a GaAl2As3(100) slab in Imm2 (6.0 Å slab) was studied in DFT-PBEsol, where its E_surf equals 0.82 J/m^2. A (110) film of LiAg (about 13 Å thick, with Ti for the outermost Li) was studied in DFT-PBE, where its mean nearest-neighbour (NN) spacing equals 2.743 Å, its thickness between the outermost atoms equals 11.45 Å and its nearest-neighbor distance between a substituted site and the rest of the film equals 2.752 Å. The (001) surface of ZrTiO4 in C2/m (6.5 Å film) was studied in PET-MAD-S 1.6 (machine-learned potential), where its E_surf equals 1.27 J/m^2. Within DFT (LDA), a neutral In-on-Al antisite defect (InAl) (site 1 of 2) in InAlAsBi in Pm (32-atom host supercell, chemical potentials taken from the elemental phases) (remark: doubtful: it includes the strain energy of another functional's geometry) is found to have a formation energy of 0.11 eV. Hf2ZrSnO8 in Immm was studied in MACE-MPA-0 (machine-learned potential), where its G_Hill equals 92.09 GPa, its Hill-averaged Young's modulus equals 238.9 GPa, its highest Γ-point phonon frequency of the simulation cell equals 735.8 cm^-1, its ΔE_mix vs. Cmmm HfSnO4 and Cmmm HfZrO4 equals 15.95 meV per atom, its Hill-averaged Poisson ratio equals 0.297 and its polycrystalline P-wave velocity equals 6.541 km s⁻¹. A P-on-S substitution (P_S) (next to 3 V) in WVS2Se2 in P3m1 (25% P doping) was studied in r2SCAN+D3(BJ), where its density of electronic states g(E) within roughly 0.4 eV on either side of the Fermi level equals 0.270 states/eV per atom, its degree of spin polarisation around E_F equals -15.41 %, its total magnetization of the cell equals 0.965 μ_B and its highest spin moment of any atom equals 1.035 μ_B. Neutral interstitial Te (Te_i) in Sb6STe8 in P-1 (30-atom host supercell, chemical potentials taken from the elemental phases) was studied in DFT (LDA) (remark: doubtful: it includes the strain energy of another functional's geometry), where its formation energy equals 1.87 eV. A La-on-Ca substitution (LaCa) in CaF2 in Fm-3m (1 of 8 replaced) was studied in DFT-PBE (remark: doubtful), where its total magnetization of the cell equals 0.928 μ_B and its highest spin moment of any atom equals 0.271 μ_B. Within DFT-PBE, RhCo2 in P-3m1 is found to have a density of electronic states g(E) within roughly 0.2 eV on either side of the Fermi level of 1.237 states/eV per atom, an avg. Fermi velocity v_F of 3.168 10⁵ m/s, a degree of spin polarisation around E_F of -46.65 % and a highest spin moment of any atom of 1.862 μ_B. AlIn2N3 in Cmc21 was studied in DFT-PBEsol, where its average distance from In to its 4 nearest neighbors equals 2.160 Å. Experimentally, CdS (P63mc) has a band gap of 2.4 eV (greenockite). wurtzite CdS in P63mc was studied in DFT-PBE, where its calculated band gap equals 1.11 eV. Within DFT-PBE, a C-on-N substitution (CN) (site 5 of 6) in ordered In0.5Al0.5N in P3m1 (16.7% C doping) (remark: doubtful) is found to have a total magnetization of the cell of 0.211 μ_B and a highest spin moment of any atom of 0.116 μ_B.